formula & symmetry & case & theory & remark & result \\
\hline
transition state of the gas-phase reaction Ru(C2H5)Cp(CO) + SiF(OH)(OSiH3)2 → RuH(OSiF(OSiH3)2)(C2H5)Cp(CO) & - & singlet path; second reactant: a molecular model of a silanol beside a fluoride; surface modeled: silica & ωB97X-D3(BJ) & - & magnitude of the imaginary frequency 1137 cm-1; total Hirshfeld charge on the first reactant's atoms 0.27 e \\
diamond cubic Si & Fd-3m & B on Si's site next to Bi on Si's site, charge 0, atom: B with 3 Si at 2.06 to 2.07 Å and 1 Bi at 2.40 Å, part of the defect & HSE06 ΔSCF on r²SCAN geometries & such values missed their lab check, which had only other elements; one k-point can split like atoms by about 0.3 eV & core-level B 1s binding-energy shift (relative to B on Si's site at charge -1) 0.71 eV \\
HF$_2$⁻-mediated Si–N bond breaking in the Si(NH$_2$)$_2$F-NHSiH$_3$ cluster model of silicon nitride in water & - & 1 further explicit water, etchant at 1 mol/L, associative path & PBE0-D3(BJ)/SMD//B3LYP-D4 & this method missed its lab check; with so few waters the separated reactants lie too high, so the etchant seems too reactive & Gibbs energy of the reactant complex relative to the separated reactants (25 °C) 22.9 kJ/mol; Gibbs energy of the first transition state relative to the separated reactants (Si-F forms and H transfer, 25 °C) 45.9 kJ/mol; Gibbs energy of the first intermediate relative to the separated reactants (adduct, 25 °C) 22.5 kJ/mol; Gibbs energy of the second intermediate relative to the separated reactants (adduct, 25 °C) -11.1 kJ/mol; Gibbs energy of the third transition state relative to the separated reactants (Si-F forms, 25 °C) 43.1 kJ/mol; Gibbs energy of the third intermediate relative to the separated reactants (adduct, 25 °C) -6.4 kJ/mol \\
Al & Fm$\bar{3}$m, no. 225 & Y$_{Al}$ defect & LAK + defect scattering theory & - & residual resistivity in the dilute limit 5.03 μΩ cm per at.% \\